First-principles data

| Crystal | Symmetry | Functional | Result |
|---|---|---|---|
| hexagonal NiZn5 | P-62m, hexagonal | r²SCAN | nearest-neighbour Ni–Zn distance 2.58 angstrom; shortest Zn–Zn bond length 2.59 angstrom |
| tetragonal ZnGaAl2 | P4/mmm, tetragonal | r²SCAN | nearest-neighbour Ga–Al distance 2.81 angstrom; nearest-neighbour Zn–Al distance 2.81 angstrom |
| Cu5AsSe6 | C2/m | r²SCAN | nearest-neighbour Cu–Se distance 2.43 angstrom; nearest-neighbour As–Se distance 2.65 angstrom |
| C12H16N2O2S | P-1 | r2SCAN+rVV10 | nearest-neighbour H–N distance 1.03 angstrom; nearest-neighbour C–H distance 1.08 angstrom; nearest-neighbour C–N distance 1.28 angstrom; shortest C–C bond length 1.39 angstrom; nearest-neighbour O–S distance 1.43 angstrom |
| rhombohedral PbHgF6 | R-3, rhombohedral | r²SCAN | nearest-neighbour Pb–F distance 2.08 angstrom; nearest-neighbour Hg–F distance 2.29 angstrom |
| trigonal ZrNi8Zn3 | P3m1, trigonal | r²SCAN | shortest Ni–Ni bond length 2.31 angstrom; nearest-neighbour Ni–Zn distance 2.63 angstrom; nearest-neighbour Zr–Ni distance 2.73 angstrom |
| monoclinic FrHS3 | P21, monoclinic | r2SCAN+rVV10 | nearest-neighbour H–S distance 1.41 angstrom; shortest S–S bond length 2.05 angstrom; nearest-neighbour Fr–S distance 3.60 angstrom |
| tetragonal Ca8In | I4/mmm, tetragonal | r²SCAN | shortest Ca–Ca bond length 3.51 angstrom; nearest-neighbour Ca–In distance 3.64 angstrom |
| K3LiMn2Cl9 | P-3m1 | r2SCAN+U | nearest-neighbour Mn–Cl distance 2.40 angstrom; nearest-neighbour Li–Cl distance 2.52 angstrom; nearest-neighbour K–Cl distance 3.43 angstrom |
| orthorhombic RbCa2ReN4 | Pmn21, orthorhombic | r²SCAN | nearest-neighbour Re–N distance 1.82 angstrom; nearest-neighbour Ca–N distance 2.35 angstrom; nearest-neighbour Rb–N distance 2.86 angstrom |
| rhombohedral Gd2MgGeO6 | R-3, rhombohedral | r²SCAN | nearest-neighbour Ge–O distance 1.89 angstrom; nearest-neighbour Mg–O distance 2.03 angstrom; nearest-neighbour Gd–O distance 2.28 angstrom |
| La3Zn2Sn2 | Immm | r²SCAN | shortest Zn–Zn bond length 2.39 angstrom; nearest-neighbour Zn–Sn distance 2.71 angstrom; nearest-neighbour La–Zn distance 3.32 angstrom |
| monoclinic Ag3PuI2Cl6 | C2/m, monoclinic | r2SCAN+rVV10 | nearest-neighbour Pu–Cl distance 2.61 angstrom; nearest-neighbour Ag–Cl distance 2.78 angstrom; nearest-neighbour Ag–I distance 2.78 angstrom |
| LaMgPtGe2 | I-4m2 | r²SCAN | shortest Ge–Ge bond length 2.50 angstrom; nearest-neighbour Mg–Ge distance 2.61 angstrom; nearest-neighbour Pt–Ge distance 2.61 angstrom; nearest-neighbour La–Ge distance 3.26 angstrom |
| orthorhombic Na3AgGe | Cmcm, orthorhombic | r²SCAN | nearest-neighbour Ag–Ge distance 2.57 angstrom; shortest Na–Na bond length 3.00 angstrom; nearest-neighbour Na–Ge distance 3.10 angstrom |
| Y4SbPS2 | P2/m | r²SCAN | nearest-neighbour Y–S distance 2.78 angstrom; nearest-neighbour Y–P distance 2.83 angstrom; nearest-neighbour Y–Sb distance 2.96 angstrom |
| monoclinic HfTaNb4 | C2/m, monoclinic | r²SCAN | shortest Nb–Nb bond length 2.75 angstrom; nearest-neighbour Ta–Nb distance 2.90 angstrom; nearest-neighbour Hf–Nb distance 2.96 angstrom |
| tetragonal Pt5TlAs | P4/mmm, tetragonal | r²SCAN | nearest-neighbour Pt–As distance 2.52 angstrom; nearest-neighbour Pt–Tl distance 2.85 angstrom |
| monoclinic BaPtAs2 | Cm, monoclinic | r2SCAN+rVV10 | nearest-neighbour Pt–As distance 2.48 angstrom; shortest As–As bond length 2.49 angstrom; nearest-neighbour Ba–Pt distance 3.16 angstrom |
| Cs2FeI4 | P21/m | r2SCAN+U+rVV10 | nearest-neighbour Fe–I distance 2.64 angstrom; nearest-neighbour Cs–I distance 3.76 angstrom |
| monoclinic Ba2YPuO6 | C2/m, monoclinic | r²SCAN | nearest-neighbour Pu–O distance 2.14 angstrom; nearest-neighbour Y–O distance 2.25 angstrom; nearest-neighbour Ba–O distance 2.70 angstrom |
| tetragonal NiIrCu2 | P4mm, tetragonal | r²SCAN | nearest-neighbour Ni–Cu distance 2.49 angstrom; shortest Cu–Cu bond length 2.50 angstrom; nearest-neighbour Ni–Ir distance 2.54 angstrom |
| VFe2Ni | P4/mmm | r²SCAN | nearest-neighbour Fe–Ni distance 2.54 angstrom; nearest-neighbour V–Fe distance 2.54 angstrom |
| K2Pb3F8 | C2/m | r²SCAN | nearest-neighbour Pb–F distance 2.40 angstrom; nearest-neighbour K–F distance 2.64 angstrom |
| orthorhombic Pd2PtZn2 | Cmmm, orthorhombic | r²SCAN | nearest-neighbour Pd–Zn distance 2.57 angstrom; nearest-neighbour Pt–Zn distance 2.65 angstrom |
| monoclinic Ti6TaAl3 | P21/m, monoclinic | r²SCAN | nearest-neighbour Ti–Al distance 2.75 angstrom; nearest-neighbour Ti–Ta distance 2.77 angstrom; shortest Ti–Ti bond length 2.78 angstrom |
| LaPt3Al2 | Cmcm | r²SCAN | nearest-neighbour Pt–Al distance 2.45 angstrom; nearest-neighbour La–Pt distance 2.99 angstrom |
| hexagonal Hf4AlAsN2 | P-6m2, hexagonal | r²SCAN | nearest-neighbour Hf–N distance 2.26 angstrom; nearest-neighbour Hf–As distance 2.67 angstrom; nearest-neighbour Hf–Al distance 2.94 angstrom |
| CoPdPt14 | Amm2 | r²SCAN | nearest-neighbour Co–Pt distance 2.72 angstrom; shortest Pt–Pt bond length 2.73 angstrom; nearest-neighbour Pd–Pt distance 2.74 angstrom |
| Cs2Sc2US6 | C2/m | r2SCAN+rVV10 | nearest-neighbour Sc–S distance 2.61 angstrom; nearest-neighbour U–S distance 2.70 angstrom; nearest-neighbour Cs–S distance 3.43 angstrom |
| orthorhombic Y3HfAs4 | Cmmm, orthorhombic | r²SCAN | nearest-neighbour Hf–As distance 2.77 angstrom; nearest-neighbour Y–As distance 2.85 angstrom |
| monoclinic LiAm2Br6 | C2/m, monoclinic | r2SCAN+rVV10 | nearest-neighbour Am–Br distance 2.81 angstrom; nearest-neighbour Li–Br distance 2.81 angstrom |